[PBE] tetragonal Zr2Ge2PF (P4mm): mean atomic volume = 17 Å^3/atom
[MACE-MPA-0 (machine-learned potential)] hexagonal LiAg2 (P-62m): lowest q = 0 optical phonon frequency ν_opt (minus sign if imaginary) = 40.84 cm^-1
[rigid-ion Morse (force field)] tetragonal Ca2SrZr3O9 (P4/mmm) (remark: without LO-TO splitting): ω_max(Γ) = 929 cm^-1
[PBEsol] trigonal TiSi2NbC4 (P3m1): mean atomic volume = 12 Å^3/atom
[PET-OMAD-S (machine-learned potential)] orthorhombic Bi2InN3 (Immm): mean atomic volume = 15 Å^3/atom
[PBE] Ca2V2O5 (Pbam), -1.2% uniaxial strain along [100] (remark: not the ground state): mean atomic volume = 12 Å^3/atom
[PBEsol] ZnFeO2 (P4/mmm): total density of states (TDOS) at EF = 0.571 states/eV per atom, avg. Fermi velocity vF = 2.221 10⁵ m/s, spin polarization near the Fermi level = -97.73 %, largest single-site spin moment (m_max) = 3.416 μB
[LDA] tetragonal TiO2 (titanium(IV) oxide) (P4_2/nmc) (remark: doubtful): orientationally averaged effective hole mass (harmonic average) = 1.030 m0 [experiment: TiO2 (anatase, I41/amd): hole mass = 0.8 m_e (298 K)]
[vdW-DF-cx] GeHfO3 (Pm-3m): GH = 80.19 GPa, Hill Young's modulus EH = 209.5 GPa, second-order elastic constant C11 = 373.1 GPa, second-order elastic constant C12 = 83.71 GPa, second-order elastic constant C44 = 52.82 GPa
[PBEsol] zincblende germanium carbide, biaxial ε∥ = +2%, (001) plane: direction-averaged optical dielectric constant = 8.165, long-wavelength index of refraction (isotropic average) = 2.857, birefringence n∥ − n⊥ relative to the optic axis = -0.051
[PET-MAD-S 1.6 (machine-learned potential)] monoclinic Ga4As3P (Cm), biaxial ε∥ = -1%, (001) plane: mean atomic volume = 22 Å^3/atom
[LDA] Al3InN4 (Pm-3m): direction-averaged optical dielectric constant = 6.128
[PBEsol] rhombohedral Cr4S3Se3 (R3), uniaxial strain ε = +0.8% along [0001]: largest single-site spin moment (m_max) = 2.590 μB, E(ε) − E(0) = 0.217 meV per atom, uniaxial normal stress (compression negative) = 0.591 GPa
[MACE-MPA-0 (machine-learned potential)] Ba2LaNbO6 (Fm-3m): ΔHf = -3.1 eV atom⁻¹
[PBE] trigonal Ti2Mo5CrN8 (P3m1), biaxial ε∥ = +2%, (0001) plane: a = 2.906 Å, unit cell dimension c = 22.03 Å, theoretical density = 7.620 g/cm3, average nearest-neighbor distance = 2.150 Å, distance from nitrogen to the closest atom in its first coordination shell = 2.096 Å, largest N–ligand distance in the first coordination shell = 2.252 Å
[PBEsol] rhombohedral Pb2HfZrO6 (R3m), uniaxial strain ε = -0.5% along [11-20]: strain averaged over the two transverse directions = 0.158 %
[LDA] tetragonal Ba2PbHfO6 (P4/mmm): calculated minimum direct band gap = 1.599 eV
[PET-OMat-S (machine-learned potential)] Cs2Zn3ZrF12 (R-3m): second-order elastic constant C44 = 16.92 GPa, VRH Poisson's ratio = 0.290, polycrystalline longitudinal sound velocity = 3.971 km/s, aggregate shear-wave velocity VS = 2.160 km/s, Debye temperature derived from elastic moduli = 274.1 K
[PBEsol] trigonal In2AlP3 (P3m1): B0 = 72 GPa
[HSE06@PBE] cubic perovskite calcium metastannate (Pm-3m): calculated Eg = 3.1 eV [experiment: CaSnO3 (orthorhombic perovskite, Pnma): band gap = 4.4 eV]
[PBEsol] trigonal HfMoN (P3m1), at the lattice parameters of HfMoC: calculated Eg = 0.0 eV
[r²SCAN] monoclinic Hf5N5O2 (C2/m), uniaxial strain ε = -0.5% along [010]: electronic density of states near the Fermi level (within about 0.4 eV) = 0.100 states/eV per atom, E(ε) − E(0) = 0.513 meV per atom, uniaxial normal stress (compression negative) = -2.674 GPa
[PBE] tetragonal CuFeSe2 (copper iron diselenide) (P-42m), biaxial ε∥ = +3%, (001) plane: electronic density of states near the Fermi level (within about 0.4 eV) = 0.333 states/eV per atom, largest single-site spin moment (m_max) = 3.168 μB
[PBEsol] orthorhombic TeSiO4 (Cmmm): a = 6.660 Å, lattice constant b = 6.687 Å, unit cell dimension c = 2.951 Å, theoretical density = 5.551 g/cm3, average nearest-neighbor distance = 1.866 Å